DFT results

## ZrNbGe2Sb2 (P4mm), neutral C interstitial, 24-atom cell, from the pure elements
r²SCAN results
defect formation enthalpy ΔH_f: 2.35 eV

## Pb₂CdSSe₂ (I4mm), neutral Va_S, 30-atom supercell, elemental reference states
MS-B86bl results
remark: doubtful: it includes the strain energy of another functional's geometry
defect formation enthalpy ΔH_f: 1.77 eV

## PtGaAl4 (Fddd), neutral Pt interstitial, 24-atom cell, from the pure elements
r²SCAN results
defect formation enthalpy ΔH_f: -0.61 eV

## Mg₅Y (R32), neutral Va_Y, Mg-rich case, periodic cell with 24 atoms
r²SCAN-L results
defect formation enthalpy ΔH_f: 0.86 eV

## ordered Cd₀.₅Zn₀.₅I₂ (P4̄m2), neutral Va_Zn, 24-atom supercell, elemental reference states
LDA results
remark: doubtful: it includes the strain energy of another functional's geometry
defect formation enthalpy ΔH_f: 2.91 eV

## ordered Ag₇Sn₀.₅Ge₀.₅ (Amm2), neutral Va_Ag (site 5 of 7), 32-atom supercell, elemental reference states
PBEsol results
defect formation enthalpy ΔH_f: 1.05 eV

## BePbZn₆S₈ (Cm), neutral Be_Zn (site 3 of 6), 32-atom supercell, elemental reference states
r²SCAN results
defect formation enthalpy ΔH_f: -0.23 eV

## Sr₂Ir₄GeSb₃ (P4̄m2), neutral Ge_Ir (site 3 of 3), 30-atom supercell, elemental reference states
r²SCAN+SOC results
remark: doubtful: it includes the strain energy of another functional's geometry
defect formation enthalpy ΔH_f: 1.08 eV

## ordered PbSe₀.₂₅Te₀.₇₅ (C2/m), neutral Va_Pb (site 2 of 5), 48-atom supercell, elemental reference states
r²SCAN+rVV10 results
remark: doubtful: it includes the strain energy of another functional's geometry
defect formation enthalpy ΔH_f: 2.43 eV

## LaTaN₂O (Pmc2₁), neutral Va_Ta, 40-atom supercell, elemental reference states
MACE-MPA-0 (machine-learned potential) results
defect formation enthalpy ΔH_f: 10.96 eV

## AgCu₄In (F4̄3m), neutral Cu_Ag, 24-atom supercell, elemental reference states
r²SCAN+D3(BJ) results
defect formation enthalpy ΔH_f: 0.35 eV

## Sc3Zn2Ga (P-3m1), neutral Zn-on-Ga antisite, 36-atom cell, from the pure elements
r²SCAN results
defect formation enthalpy ΔH_f: 0.62 eV

## Zr2Ti6Si7Ge (Cm), neutral Si vacancy (site 2 of 5), 32-atom cell, from the pure elements
r²SCAN+SOC results
remark: doubtful: it includes the strain energy of another functional's geometry
defect formation enthalpy ΔH_f: 2.63 eV

## NbPtCu (P6̄m2), neutral Va_Nb, 36-atom supercell, elemental reference states
optPBE-vdW results
remark: doubtful: it includes the strain energy of another functional's geometry
defect formation enthalpy ΔH_f: 2.84 eV

## CrI₃ (P3̄1m), neutral Hᵢ, Cr-rich case, periodic cell with 24 atoms
r²SCAN+rVV10 results
defect formation enthalpy ΔH_f: 1.24 eV

## CaMg₆Cu₆ (P6/mmm), neutral Va_Mg (12-fold site), 39-atom supercell, elemental reference states
GAM results
remark: doubtful: it includes the strain energy of another functional's geometry
defect formation enthalpy ΔH_f: 0.93 eV

## Ga₆N₅Sb (Pm), neutral Cuᵢ, 24-atom supercell, elemental reference states
PET-MAD-S 1.6 (machine-learned potential) results
defect formation enthalpy ΔH_f: 2.81 eV

## UBC (Cmcm), neutral Bᵢ, 24-atom supercell, elemental reference states
PET-MAD-S 1.6 (machine-learned potential) results
defect formation enthalpy ΔH_f: 1.51 eV

## TiTa₂VC₃ (R3m), neutral vanadium on the Ta site (site 2 of 2), 28-atom supercell, elemental reference states
MACE-MPA-0 (machine-learned potential) results
defect formation enthalpy ΔH_f: 0.42 eV

## Y3In3TiS8 (R-3m), neutral Ti-on-In antisite, 30-atom cell, from the pure elements
MACE-MPA-0 (machine-learned potential) results
defect formation enthalpy ΔH_f: 0.84 eV

## Sr₂CaPbSe₄ (P2/m), neutral Ca_Pb, 32-atom supercell, elemental reference states
SCAN+rVV10 results
remark: doubtful: it includes the strain energy of another functional's geometry
defect formation enthalpy ΔH_f: -3.50 eV

## La₂ZrPd₉ (P4/mmm), neutral Zr_La, 24-atom supercell, elemental reference states
PBEsol results
defect formation enthalpy ΔH_f: -0.12 eV

## ZrSiC2 (P3m1), neutral C vacancy (4-fold site), 36-atom cell, from the pure elements
r²SCAN results
defect formation enthalpy ΔH_f: 1.08 eV

## VMnIrNi (Pmmm), neutral Mn_Ir, 32-atom supercell, elemental reference states
r²SCAN+rVV10 results
remark: doubtful
defect formation enthalpy ΔH_f: 0.92 eV